r2SCAN meta-GGA run on Cu2MgSiTeS3 (Cm) finished: phononic thermal conductivity κ_ph parallel to the crystallographic a axis at room temperature from the BTE at the r2SCAN level = 4.78 W m⁻¹ K⁻¹, lattice thermal conductivity along the b axis at room temperature (BTE, r2SCAN) = 4.77 W m⁻¹ K⁻¹, c-axis lattice thermal conductivity at room temperature from the Boltzmann transport equation with r2SCAN = 4.44 W m⁻¹ K⁻¹, phonon mean free path at 50% cumulative lattice thermal conductivity at room temperature (BTE, r2SCAN) = 111.4 nm, mean κ_lat at room temperature with no phonon–isotope scattering (r2SCAN phonon BTE) = 4.58 W m⁻¹ K⁻¹, four-phonon scattering rate of heat-carrying phonons normalized to their total rate at room temperature (Boltzmann equation, r2SCAN functional) = 11.7 %
r2SCAN meta-GGA run on AgZnGaS3 (Cm) finished: phononic thermal conductivity κ_ph parallel to the crystallographic a axis at room temperature from the BTE at the r2SCAN level = 2.76 W m⁻¹ K⁻¹, lattice thermal conductivity along the b axis at room temperature (BTE, r2SCAN) = 3.70 W m⁻¹ K⁻¹, c-axis lattice thermal conductivity at room temperature from the Boltzmann transport equation with r2SCAN = 2.74 W m⁻¹ K⁻¹, phonon mean free path at 50% cumulative lattice thermal conductivity at room temperature (BTE, r2SCAN) = 103.7 nm, mean κ_lat at room temperature with no phonon–isotope scattering (r2SCAN phonon BTE) = 3.17 W m⁻¹ K⁻¹, four-phonon scattering rate of heat-carrying phonons normalized to their total rate at room temperature (Boltzmann equation, r2SCAN functional) = 27.5 %